Simulation summary

subsurface H_i in PtSi(011) (Si termination), axes b < a < c, 1.3 H atoms/nm², most stable site up to 2.37 Å deep | rev-vdW-DF2 (remark: a host atom moved far off its site) | ν_min(H) (lowest of 3 modes, fixed host) 540 cm^-1 | wavenumber ν̃ of the second highest of three localised hydrogen vibrations in a static lattice 873 cm^-1 | largest of the three hydrogen vibration frequencies in the rigid-lattice approximation 1044 cm^-1